With PBEsol, we obtain for Ca3TeO6 (No. 146) a volume of 13.3 Å³/atom.
Calculations on Mg2Cu3Si (No. 194) with r2SCAN yield a density of 5.30 g/cm³, an energy above competing phases of -74 meV/atom, a cohesive energy of 3.54 eV/atom and a states at Fermi level of 0.20 per eV per atom.
Calculations on LiMg2In2 (Cmcm) with r2SCAN yield a volume of 21.5 Å³/atom.
Calculations on Li7B2 (No. 187) with PBEsol, harmonic yield a lowest optical phonon at Γ (negative if imaginary) by PBEsol of 39 cm⁻¹, a highest phonon at Γ without the LO shift by PBEsol of 675 cm⁻¹, a lowest phonon among the waves that double the cell (negative if imaginary) by PBEsol of 19 cm⁻¹, a most imaginary phonon (negative, or 0 if there is none) by PBEsol of 0 cm⁻¹, a top of the phonon spectrum by PBEsol of 816 cm⁻¹ and a mean phonon frequency by PBEsol of 335 cm⁻¹.
With r2SCAN+rVV10, we obtain for RaPtHgIn2 (No. 107) a volume of 27.0 Å³/atom.
Calculations on Mg2Ni2B3C2 (I4/mmm) with PBE yield a net moment of 0.00 μB/atom.
With HSE06, we obtain for PbHgBr4 (No. 12) a calculated band gap of 2.45 eV.
With r2SCAN, we obtain for Li2CuTaSe4 (No. 111) a bulk modulus of 15 GPa.
With phonons alone in r2SCAN, at 300 K, we obtain for SrPd2Ag3 (No. 191) a mean free path of electrons at 300 K in r2SCAN of 23.6 nm.
Calculations on NaLiSi2C4 (P3m1) with r2SCAN+rVV10 yield a volume of 16.4 Å³/atom.
With r2SCAN+rVV10, we obtain for HfCuSi2 (No. 129) a volume of 14.9 Å³/atom.
Calculations on Ti6OsSb (No. 200) with r2SCAN yield a density of 7.49 g/cm³, an energy above competing phases of 77 meV/atom, a cohesive energy of 5.21 eV/atom and a states at Fermi level of 1.22 per eV per atom.
Calculations on LiNb(BO3)2 (No. 148) with r2SCAN yield a volume of 9.8 Å³/atom.
With HSE06, we obtain for Ba3HfS5 (No. 123) a calculated least direct gap of 1.78 eV.
With r2SCAN, we obtain for YPd2In (No. 194) a bulk modulus of 109 GPa.
With r2SCAN+rVV10, we obtain for TaNbO2I4 (No. 8) a density of 6.27 g/cm³, an energy above competing phases of 32 meV/atom and a cohesive energy of 4.80 eV/atom.